{"compound": "bare Ru(0001)", "system": "surface Ru atom (bonded to 9 Ru, and to O of the adsorbate; level with the adsorbate-free surface's top heavy atom; one of 3 alike) beside intact adsorbed O2, coverage 0.99 per nm²", "method": "r²SCAN ΔSCF on r²SCAN+rVV10 geometries", "remark": "at best metastable, as a reacted form is lower", "binding energy of the Ru 3d5/2 photoemission line (zero at the Fermi level, calibrated using one measured line) [eV]": 279.81, "ΔBE(Ru 3d5/2) vs. the substrate peak [eV]": -0.19, "initial-state contribution to the Ru 3d5/2 core-level shift relative to the substrate peak [eV]": -0.11, "final-state contribution to the Ru 3d5/2 core-level shift relative to the substrate peak [eV]": -0.08}
{"compound": "clean (110) surface of RuAl", "system": "surface Ru atom (bonded to 6 Al and 4 Ru, and to C and Co of the adsorbate; 0.2 Å above the adsorbate-free surface's top heavy atom; one of 2 alike) beside reacted dicobalt hexacarbonyl tert-butylacetylene (split into C10H9Co2O4 (on Al and Ru), 2 × CO (on Ru) and H (on Ru)), θ = 1.00 nm⁻²", "method": "PBEsol ΔSCF on r²SCAN+rVV10 geometries", "remark": "its lab check passed, but had no case like this; its calibration, in a metal, may not carry over; other products may be lower", "binding energy of the Ru 3d5/2 photoemission line (zero at the Fermi level, calibrated using one measured line) [eV]": 279.36}